Simulation summary

1. single Cu adatom on Co(0001) with Ti in a quarter of its top layer: r²SCAN+rVV10 (remark: not checked against measurements; the added element's arrangement is assumed) hopping diffusion barrier E_hop along the lowest-barrier direction 0.594 eV
2. a single Ru adatom on two layers of pseudomorphic Nb on W(110): RPBE (remark: not checked against measurements; the added element's arrangement is assumed) hopping diffusion barrier E_hop along the lowest-barrier direction 0.389 eV
3. a single Rh adatom on Si(111), with one H on each top Si atom: r²SCAN+rVV10 (remark: this method missed its lab check on barriers; it lies within the top layers, so is no ordinary adatom; may depend on the cell and k-mesh) hopping diffusion barrier E_hop along the lowest-barrier direction 1.187 eV
4. lone Co ad-atom on Mo(110): RPBE (remark: the same calculation in r2SCAN+rVV10 missed its lab check on barriers; functionals disagree on its spin) hopping diffusion barrier E_hop along the lowest-barrier direction 0.442 eV
5. a single Cu adatom on Ru(0001), with a full layer of H in fcc hollows: r²SCAN+rVV10 (remark: this method missed its lab check on barriers) hopping diffusion barrier E_hop along the lowest-barrier direction 0.317 eV
6. lone Ir adatom on an Pd-doped Ir(111) surface (1/4 of top-layer sites substituted): RPBE (remark: not checked against measurements; the added element's arrangement is assumed) hopping diffusion barrier E_hop along the lowest-barrier direction 1.263 eV, surface exchange barrier 1.298 eV
7. lone Co ad-atom on Rh(111): r²SCAN+rVV10 (remark: this method missed its lab check on barriers; the slab's magnetism may be an artefact) hopping diffusion barrier E_hop along the lowest-barrier direction 0.128 eV
8. single copper adatom on two pseudomorphic layers of Co on Cu(100): DFT-PBEsol (remark: not checked against measurements; the added element's arrangement is assumed) hopping diffusion barrier E_hop along the lowest-barrier direction 0.504 eV, surface exchange barrier 1.022 eV
9. single Ta adatom on the adsorbate-free Ti-terminated TiN(111) face: rev-vdW-DF2 (remark: the same calculation in r2SCAN+rVV10 missed its lab check on barriers) hopping diffusion barrier E_hop along the lowest-barrier direction 0.217 eV
10. single iridium adatom on titanium (0001) subjected to 1.5% in-plane biaxial compression: RPBE (remark: not checked against measurements) hopping diffusion barrier E_hop along the lowest-barrier direction 0.291 eV
11. single Cu adatom on a single pseudomorphic layer of Ru on Ta(110): RPBE (remark: not checked against measurements; the clean slab's structure differs between functionals; the added element's arrangement is assumed) hopping diffusion barrier E_hop along the lowest-barrier direction 0.565 eV
12. isolated C adatom on the clean (001) surface of tetragonal β-Mo2N-type W2N: r²SCAN+rVV10 (remark: this method missed its lab check on barriers; the adatom is metastable, as it's lower once it enters or rearranges the surface; the slab's magnetism may be an artefact; the surface is metastable, as it has a lower form) hopping diffusion barrier E_hop along the lowest-barrier direction 1.227 eV
13. lone Cu ad-atom on Au(111): DFT-PBEsol (remark: the same calculation in r2SCAN+rVV10 missed its lab check on barriers) hopping diffusion barrier E_hop along the lowest-barrier direction 0.136 eV
14. a single Pd adatom on bare GaN(10-10): rev-vdW-DF2 (remark: the same calculation in r2SCAN+rVV10 missed its lab check on barriers) hopping diffusion barrier E_hop along the lowest-barrier direction 0.477 eV, adatom migration barrier for hopping in the second most favourable direction 0.732 eV
15. a single Ti adatom on monolayer MoS2: rev-vdW-DF2 (remark: the same calculation in r2SCAN+rVV10 missed its lab check on barriers; a lower route may have been missed; the adatom is metastable, as it's lower once it enters or rearranges the surface; it may sink or react before it hops; assumes that the spin changes freely along the path; functionals disagree on its spin) hopping diffusion barrier E_hop along the lowest-barrier direction 0.674 eV
16. lone Mo ad-atom on Nb(110): r²SCAN+rVV10 (remark: this method missed its lab check on barriers) hopping diffusion barrier E_hop along the lowest-barrier direction 0.430 eV